Simulation summary

- AlMgCa2 (P4/mmm): r2SCAN meta-GGA Al 3p orbital occupancy per atom 3.3, mean energy of the filled aluminum 3p states measured from the Fermi level -1.13 eV
- WGdBaKO6 (F-43m): r2SCAN meta-GGA Gd 4f orbital occupancy per atom 7.1, normalized first moment of the occupied Gd 4f projected density of states about the VBM -1.95 eV, W 5d orbital occupancy per atom 3.0, normalized first moment of the occupied W 5d projected density of states about the VBM -3.96 eV, O 2p orbital occupancy per atom 5.0, normalized first moment of the occupied O 2p projected density of states about the VBM -1.92 eV
- Ir7Er4Ge6 (Im-3m): r2SCAN meta-GGA Er 5d orbital occupancy per atom 2.2, mean energy of the filled erbium 5d states measured from the Fermi level -3.61 eV, Ir 5d orbital occupancy per atom 8.0, mean energy of the filled iridium 5d states measured from the Fermi level -3.05 eV, Ge 4s orbital occupancy per atom 1.3, mean energy of the filled germanium 4s states measured from the Fermi level -9.51 eV
- Sn2CuPdBa (P4/nmm): r2SCAN meta-GGA Sn 5s orbital occupancy per atom 1.6, mean energy of the filled tin 5s states measured from the Fermi level -7.26 eV, Sn 5p orbital occupancy per atom 3.1, mean energy of the filled tin 5p states measured from the Fermi level -2.43 eV
- C16H14Cl2Cu2N2O2 (P21/c): r2SCAN+rVV10 C 2p orbital occupancy per atom 2.8, normalized first moment of the occupied C 2p projected density of states about the VBM -5.42 eV, O 2p orbital occupancy per atom 4.6, normalized first moment of the occupied O 2p projected density of states about the VBM -3.49 eV, Cl 3p orbital occupancy per atom 5.7, normalized first moment of the occupied Cl 3p projected density of states about the VBM -2.27 eV
- CoCuNaO4 (P2/m): r2SCAN+U Cu 3d orbital occupancy per atom 8.8, mean energy of the filled copper 3d states measured from the Fermi level -4.37 eV, Co 3d orbital occupancy per atom 7.1, mean energy of the filled cobalt 3d states measured from the Fermi level -2.45 eV, O 2p orbital occupancy per atom 4.9, mean energy of the filled oxygen 2p states measured from the Fermi level -3.50 eV
- MnLaN3 (C2/m): r2SCAN meta-GGA N 2p orbital occupancy per atom 3.7, normalized first moment of the occupied N 2p projected density of states about the VBM -4.65 eV
- NiNbGe (Pnma): r2SCAN meta-GGA Ge 4p orbital occupancy per atom 3.1, mean energy of the filled germanium 4p states measured from the Fermi level -4.02 eV
- Hf6C2N3 (P-31m): r2SCAN meta-GGA Hf 5d orbital occupancy per atom 2.7, mean energy of the filled hafnium 5d states measured from the Fermi level -3.13 eV, C 2p orbital occupancy per atom 3.3, mean energy of the filled carbon 2p states measured from the Fermi level -3.34 eV, N 2p orbital occupancy per atom 4.1, mean energy of the filled nitrogen 2p states measured from the Fermi level -4.51 eV
- InFe3Sr4O12 (Im-3m): r2SCAN+U O 2p orbital occupancy per atom 5.1, mean energy of the filled oxygen 2p states measured from the Fermi level -2.40 eV
- Zn12Al17 (I-43m): r2SCAN meta-GGA Zn 3d orbital occupancy per atom 9.9, mean energy of the filled zinc 3d states measured from the Fermi level -8.10 eV, Al 3p orbital occupancy per atom 2.5, mean energy of the filled aluminum 3p states measured from the Fermi level -4.53 eV
- SnSb2Te4 (R-3m): r2SCAN+rVV10 Sn 5s orbital occupancy per atom 1.9, normalized first moment of the occupied Sn 5s projected density of states about the VBM -6.38 eV, Sn 5p orbital occupancy per atom 2.0, Sb 5s orbital occupancy per atom 1.9, normalized first moment of the occupied Sb 5s projected density of states about the VBM -9.23 eV, Sb 5p orbital occupancy per atom 2.8
- AgHf4Si4 (C2/m): r2SCAN meta-GGA Hf 5d orbital occupancy per atom 3.3, mean energy of the filled hafnium 5d states measured from the Fermi level -2.48 eV, Ag 4d orbital occupancy per atom 9.6, mean energy of the filled silver 4d states measured from the Fermi level -6.12 eV, Si 3p orbital occupancy per atom 3.0, mean energy of the filled silicon 3p states measured from the Fermi level -3.99 eV
- AlInCu2Te4 (I-42m): r2SCAN+rVV10 Te 5s orbital occupancy per atom 1.7, normalized first moment of the occupied Te 5s projected density of states about the VBM -11.78 eV, Te 5p orbital occupancy per atom 4.5, normalized first moment of the occupied Te 5p projected density of states about the VBM -3.32 eV
- Y6Bi2TeSe3 (C2/m): r2SCAN+rVV10 Y 4d orbital occupancy per atom 2.1, Bi 6s orbital occupancy per atom 1.6, mean energy of the filled bismuth 6s states measured from the Fermi level -11.42 eV, Bi 6p orbital occupancy per atom 3.9, mean energy of the filled bismuth 6p states measured from the Fermi level -2.79 eV, Te 5s orbital occupancy per atom 1.6
- SnAg2Ca2 (C2/c): r2SCAN meta-GGA Ag 4d orbital occupancy per atom 9.9, mean energy of the filled silver 4d states measured from the Fermi level -5.35 eV, Sn 5s orbital occupancy per atom 1.7, mean energy of the filled tin 5s states measured from the Fermi level -7.56 eV, Sn 5p orbital occupancy per atom 4.0, mean energy of the filled tin 5p states measured from the Fermi level -2.28 eV
- SnPdY2 (Amm2): r2SCAN meta-GGA Sn 5p orbital occupancy per atom 3.2, mean energy of the filled tin 5p states measured from the Fermi level -2.16 eV
- CrRb2Se2 (Ibam): r2SCAN+rVV10 Rb 4p orbital occupancy per atom 6.0, normalized first moment of the occupied Rb 4p projected density of states about the VBM -11.83 eV, Cr 3d orbital occupancy per atom 4.8, normalized first moment of the occupied Cr 3d projected density of states about the VBM -1.46 eV, Se 4p orbital occupancy per atom 5.1, normalized first moment of the occupied Se 4p projected density of states about the VBM -2.57 eV
- AuSbOS (P21): r2SCAN meta-GGA Au 5d orbital occupancy per atom 9.6, normalized first moment of the occupied Au 5d projected density of states about the VBM -2.72 eV, Sb 5s orbital occupancy per atom 1.6, normalized first moment of the occupied Sb 5s projected density of states about the VBM -7.12 eV, Sb 5p orbital occupancy per atom 1.7, normalized first moment of the occupied Sb 5p projected density of states about the VBM -3.59 eV
- Hg2P2O7·2H2O (P-1): r2SCAN meta-GGA Hg 5d orbital occupancy per atom 9.9, normalized first moment of the occupied Hg 5d projected density of states about the VBM -4.39 eV, H 1s orbital occupancy per atom 0.4, normalized first moment of the occupied H 1s projected density of states about the VBM -6.92 eV, P 3p orbital occupancy per atom 1.1, normalized first moment of the occupied P 3p projected density of states about the VBM -5.29 eV
- NbY2La3N6 (C2/m): r2SCAN meta-GGA Nb 4d orbital occupancy per atom 3.0, mean energy of the filled niobium 4d states measured from the Fermi level -4.01 eV, N 2p orbital occupancy per atom 4.0, mean energy of the filled nitrogen 2p states measured from the Fermi level -3.30 eV
- Ir2TaYSb2 (Pmn21): r2SCAN meta-GGA Sb 5s orbital occupancy per atom 1.5, normalized first moment of the occupied Sb 5s projected density of states about the VBM -10.20 eV, Sb 5p orbital occupancy per atom 3.5, normalized first moment of the occupied Sb 5p projected density of states about the VBM -3.68 eV
- C15H12F3N3 (P-1): r2SCAN+rVV10 C 2p orbital occupancy per atom 2.7, normalized first moment of the occupied C 2p projected density of states about the VBM -5.08 eV, H 1s orbital occupancy per atom 0.7, normalized first moment of the occupied H 1s projected density of states about the VBM -5.51 eV, N 2p orbital occupancy per atom 3.3, normalized first moment of the occupied N 2p projected density of states about the VBM -4.73 eV
- CdZnSe2 (Pnma): r2SCAN+rVV10 Cd 4d orbital occupancy per atom 10, normalized first moment of the occupied Cd 4d projected density of states about the VBM -8.30 eV, Zn 3d orbital occupancy per atom 10, normalized first moment of the occupied Zn 3d projected density of states about the VBM -6.57 eV, Se 4p orbital occupancy per atom 5.2, normalized first moment of the occupied Se 4p projected density of states about the VBM -2.44 eV